DFT results

CB electrons in dilithium 4,4'-biphenyldicarboxylate (C$_{14}$H$_8$Li$_2$O$_4$) was studied in r²SCAN + SOC, where its thermoelectric power at 900 K and a carrier density of 1e+18 cm⁻³ equals -759 μV K⁻¹, its thermoelectric power at 900 K and a carrier density of 1e+19 cm⁻³ equals -561 μV K⁻¹, its thermoelectric power at 900 K and a carrier density of 1e+20 cm⁻³ equals -362 μV K⁻¹ and its thermoelectric power at 900 K and a carrier density of 1e+21 cm⁻³ equals -156 μV K⁻¹.
Holes in PbTa$_2$V$_2$O$_{11}$ in R-3m, No. 166 was studied in HSE06 + SOC, where its thermoelectric power at 900 K and a carrier density of 1e+18 cm⁻³ equals 812 μV K⁻¹, its thermoelectric power at 900 K and a carrier density of 1e+19 cm⁻³ equals 614 μV K⁻¹, its thermoelectric power at 900 K and a carrier density of 1e+20 cm⁻³ equals 417 μV K⁻¹ and its thermoelectric power at 900 K and a carrier density of 1e+21 cm⁻³ equals 228 μV K⁻¹.
Holes in lanthanum niobate in I4$_1$/a, No. 88 was studied in r²SCAN + SOC, where its thermoelectric power at 900 K and a carrier density of 1e+18 cm⁻³ equals 865 μV K⁻¹, its thermoelectric power at 900 K and a carrier density of 1e+19 cm⁻³ equals 666 μV K⁻¹, its thermoelectric power at 900 K and a carrier density of 1e+20 cm⁻³ equals 468 μV K⁻¹ and its thermoelectric power at 900 K and a carrier density of 1e+21 cm⁻³ equals 270 μV K⁻¹.
Electrons in O1-NiO2 in P-3m1 was studied in r²SCAN+U + SOC (remark: The undoped crystal's own electrons and holes change the coefficient by 10 μV/K or more up to 10¹⁸ per cm³ at 900 K, and the second set's often at heavier doping and lower temperature too. Those values hang on the gap, and on giving electrons and holes the same relaxation time. HSE06 gives these bands a gap of 2.48 eV), where its thermoelectric power at 900 K and a carrier density of 1e+18 cm⁻³ equals -783 μV K⁻¹, its thermoelectric power at 900 K and a carrier density of 1e+19 cm⁻³ equals -596 μV K⁻¹, its thermoelectric power at 900 K and a carrier density of 1e+20 cm⁻³ equals -399 μV K⁻¹ and its thermoelectric power at 900 K and a carrier density of 1e+21 cm⁻³ equals -213 μV K⁻¹.